Computed values

crystal & space group & case & functional & remark & result \\
\hline
Bi1 Ge1 Sb1 Te4 & - & sheet & LDA & doubtful: it includes the strain energy of another functional's geometry & formation energy -0.06 eV/atom \\
C2 Hf3 N2 Zr1 & Pm & - & LDA & - & DOS near EF (about ±0.4 eV) 0.238 states/eV per atom \\